Calculated properties

Formula, Case, Method, Remark, "O 1s BE shift vs. defect-free bulk in the initial-state approximation (single atom 2.8 Å from the defect centre, higher-valued of 2 environments at this distance) [eV]", "ΔE_B(O 1s) w.r.t. perfect bulk (initial-state approx., 1 atom, 2.9 Å from defect center) [eV]", "ΔE_B(O 1s) w.r.t. perfect bulk (initial-state approx., 1 atom, 4.3 Å from defect center) [eV]", "ΔE_B(O 1s) w.r.t. perfect bulk (initial-state approx., 1 atom, 4.6 Å from defect center) [eV]", "ΔE_B(O 1s) w.r.t. perfect bulk (initial-state approx., 1 atom, 5.3 Å from defect center) [eV]"
m-HfO2, "N–H complex (N_i–H_i), q = 0", r2SCAN, such values missed their lab check, 0.01, -0.20, 0.13, 0.14, -0.11